{"formula": "(010)-oriented HgCd2Te2Se surface", "sg": "#36", "case": "top layer HgTe2Se, then 2 Cd, from the bulk band edges", "xc": "HSE06", "ionisation energy [eV]": 5.75}
{"formula": "(100)-oriented Cd4TeSe3 surface", "sg": "#25", "case": "top layer Cd2TeSe, then Cd2Se2, from the bulk band edges", "xc": "r²SCAN+rVV10", "ionisation energy [eV]": 5.72}
{"formula": "(100)-oriented TlF surface", "sg": "#57", "case": "top layer Tl, then F, from the bulk band edges", "xc": "HSE06", "ionisation energy [eV]": 6.02}
{"formula": "(110)-oriented Ta4Rh5Sb5 surface", "sg": "#82", "case": "top layer Sb, then Rh, from the bulk band edges", "xc": "r2SCAN", "ionisation energy [eV]": 4.96}
{"formula": "(001)-oriented Ag2SeO4 surface", "sg": "#70", "case": "top layer 2 O, then Ag2Se, from the bulk band edges", "xc": "HSE06", "ionisation energy [eV]": 7.54}
{"formula": "(101)-oriented NbVO5 surface", "sg": "#62", "case": "top layer half a plane of O, then Nb, from the bulk band edges", "xc": "r2SCAN", "ionisation energy [eV]": 8.84}
{"formula": "(101)-oriented NaBC4O8 surface", "sg": "#63", "case": "top layer 2 O, then 2 O and 2 C, from the bulk band edges", "xc": "r2SCAN", "ionisation energy [eV]": 8.13}
{"formula": "(101)-oriented TbPS4 surface", "sg": "#142", "case": "top layer 3 S, then Tb2S2, from the bulk band edges", "xc": "HSE06", "remark": "4f levels left out", "ionisation energy [eV]": 6.64}
{"formula": "CsC2O2", "sg": "C2/m", "case": "(100) surface, ending in Cs over 2 O, from the bulk band edges", "xc": "r2SCAN", "ionisation energy [eV]": 3.80}
{"formula": "(011)-oriented alpha-CuNb2O6 surface", "case": "top layer O, then O, Nb, O, NbO, 2 O, O and Nb, from the bulk band edges", "xc": "HSE06", "ionisation energy [eV]": 9.60}
{"formula": "NaLi3(NH2)4", "sg": "I-4", "case": "(112) surface, ending in NaLiH over H, from the bulk band edges", "xc": "r2SCAN", "ionisation energy [eV]": 4.24}
{"formula": "(10-1)-oriented C22H34Co2N2O20 surface", "sg": "#2", "case": "top layer H, then CO and O, from the bulk band edges", "xc": "r²SCAN+rVV10", "ionisation energy [eV]": 4.87}
{"formula": "Sb2S6O21", "sg": "P-1", "case": "(011) surface, ending in 2 O over O, from the bulk band edges", "xc": "r²SCAN+rVV10", "ionisation energy [eV]": 8.81}
{"formula": "half-Heusler YPdBi", "sg": "F-43m", "case": "(100) surface, ending in Pd over YBi, from the bulk band edges", "xc": "r2SCAN", "ionisation energy [eV]": 3.60}
{"formula": "(001)-oriented MgZn3S4 surface", "sg": "#6", "case": "top layer ZnS, then MgS, from the bulk band edges", "xc": "r2SCAN", "ionisation energy [eV]": 6.76}
{"formula": "(210)-oriented E-type Gd2Si2O7 surface", "sg": "#62", "case": "top layer O, then O, from the bulk band edges", "xc": "r2SCAN", "ionisation energy [eV]": 7.88}
{"formula": "(31-3)-oriented HgCdTe2 surface", "sg": "#8", "case": "top layer HgCdTe2, then HgCdTe2, from the bulk band edges", "xc": "HSE06", "ionisation energy [eV]": 5.39}
{"formula": "(100)-oriented Ga2Ge2O7 surface", "sg": "#14", "case": "top layer O, then Ga, from the bulk band edges", "xc": "r2SCAN", "ionisation energy [eV]": 8.97}
{"formula": "(100)-oriented Pr3NS3 surface", "sg": "#62", "case": "top layer S, then Pr, from the bulk band edges", "xc": "r2SCAN", "remark": "4f levels left out", "ionisation energy [eV]": 4.92}
{"formula": "(001)-oriented CsCu5Se3 surface", "sg": "#51", "case": "top layer Cs, then 2 Se, from the bulk band edges", "xc": "r2SCAN", "remark": "The ionisation energy lies outside the usual range, so it may be wrong", "ionisation energy [eV]": 1.42}
{"formula": "chalcopyrite BeSiN2", "sg": "I-42d", "case": "(110) surface, ending in BeSiN2 over BeSiN2, from the bulk band edges", "xc": "r2SCAN", "ionisation energy [eV]": 7.13}
{"formula": "(10-11)-oriented Ba3Mn2O8 surface", "sg": "#166", "case": "top layer half a plane of Ba, then Ba and O, from the bulk band edges", "xc": "r²SCAN+U", "ionisation energy [eV]": 3.63}
{"formula": "(100)-oriented sphalerite ZnTe surface", "case": "top layer half a plane of Zn, then Te, from the bulk band edges", "xc": "HSE06", "ionisation energy [eV]": 5.39, "lab value": "ZnTe (F-43m): ionisation energy = 5.79 eV"}
{"formula": "(100)-oriented CaTaO2N surface", "sg": "#26", "case": "top layer CaO, then O, from the bulk band edges", "xc": "HSE06", "ionisation energy [eV]": 3.54}
{"formula": "(101)-oriented SrBi2Ta2O9 surface", "sg": "#139", "case": "top layer half a plane of O, then Bi, from the bulk band edges", "xc": "HSE06", "ionisation energy [eV]": 6.93}
{"formula": "merwinite (Ca3MgSi2O8)", "case": "(001) surface plane, top layer O (out of CaO2), then CaO (out of CaO2), Si, SiO2, Ca, CaO3, O, Mg, Mg, O, CaO3, Ca, SiO2, Si, CaO2, CaO2 and Si, from the bulk band edges", "xc": "r2SCAN", "ionisation energy [eV]": 6.22}
{"formula": "(100)-oriented Sc2IrO6 surface", "sg": "#136", "case": "top layer O, then 2 O, from the bulk band edges", "xc": "r2SCAN", "ionisation energy [eV]": 7.16}
{"formula": "(021)-oriented BaVN2 surface", "sg": "#64", "case": "top layer Ba, then N, from the bulk band edges", "xc": "r2SCAN", "ionisation energy [eV]": 2.25}
{"formula": "(130)-oriented Hg5O4Cl2 surface", "sg": "#72", "case": "top layer Cl, then HgO2, from the bulk band edges", "xc": "HSE06", "ionisation energy [eV]": 7.06}
{"formula": "LiCeP4O12", "sg": "C2/c", "case": "(20-1) surface, ending in O over O and P, from the bulk band edges", "xc": "r²SCAN+U", "ionisation energy [eV]": 6.79}
{"formula": "(010)-oriented BaCu(SeO3)2 surface", "sg": "#15", "case": "top layer half a plane of O, then half a plane of O and 2 O, from the bulk band edges", "xc": "r2SCAN", "ionisation energy [eV]": 5.51}
{"formula": "Ca2CuZn2P3", "sg": "P63/mmc", "case": "(11-20) surface, ending in Ca2CuZn2P3 over Ca2CuZn2P3, from the bulk band edges", "xc": "HSE06", "ionisation energy [eV]": 3.77}